{"compound": "La2NiGa10", "space_group": "I4/mmm", "method": "r2SCAN+rVV10", "share of the positive part of the expansion at 300 K that modes with a negative Grüneisen parameter cancel, by r2SCAN [%]": 0.00}